Calculated properties

Crystal, Symmetry, System, Theory, Result
Zn₂NiRu, P4/mmm, -, DFT-r2SCAN, density 9.678 g/cm³; average nearest-neighbor distance ⟨d_NN⟩ 2.504 Å; lattice constant a 2.910 Å; unit cell dimension c 5.888 Å; average of the 12 shortest interatomic distances from the Ru site 2.694 Å
IrLaGe₂Si, I4mm, -, DFT-r2SCAN, density 8.656 g/cm³; average nearest-neighbor distance ⟨d_NN⟩ 2.560 Å; lattice constant a 4.413 Å; unit cell dimension c 9.938 Å; average of the 5 shortest interatomic distances from the Ir site 2.441 Å
SrH₂PbO₂Cl₂, Cm, -, DFT-HSE06, density 4.541 g/cm³; average nearest-neighbor distance ⟨d_NN⟩ 1.766 Å; lattice constant a 11.03 Å; b 3.992 Å; unit cell dimension c 7.369 Å; cell angle beta (conventional cell) 115.7 deg
MoAl₂Sr₂BaO₉, P3̄m1, -, DFT-r2SCAN, density 5.757 g/cm³; average nearest-neighbor distance ⟨d_NN⟩ 2.058 Å; lattice constant a 5.472 Å; unit cell dimension c 6.744 Å; average nearest-neighbor distance around Sr (CN = 12) 2.735 Å; average nearest-neighbor distance around Ba (CN = 12) 2.759 Å
ZrHfB₄, P6/mmm, -, DFT-r2SCAN, density 8.600 g/cm³; average nearest-neighbor distance ⟨d_NN⟩ 2.056 Å; lattice constant a 3.150 Å; unit cell dimension c 7.032 Å; average of the 12 shortest interatomic distances from the Zr site 2.551 Å
NbV3O10, P1, -, DFT-PBEsol, density 2.548 g/cm³; average nearest-neighbor distance ⟨d_NN⟩ 1.711 Å; lattice constant a 5.367 Å; b 5.395 Å; unit cell dimension c 9.137 Å; nearest-neighbor distance averaged over V atoms 1.612 Å
AlAuSe₂O₈, C2/m, -, DFT-r2SCAN, density 4.750 g/cm³; average nearest-neighbor distance ⟨d_NN⟩ 1.693 Å; lattice constant a 8.461 Å; b 5.279 Å; unit cell dimension c 8.113 Å; cell angle beta (conventional cell) 100.3 deg
Ni₄RhTa, F4̄3m, -1.5% biaxial strain parallel to (001), DFT-r2SCAN, density 12.26 g/cm³; average nearest-neighbor distance ⟨d_NN⟩ 2.421 Å; shortest Rh nearest-neighbour distance 2.696 Å; first-shell Rh bond distance (max.) 2.836 Å; strain perpendicular to the (001) plane 1.316 %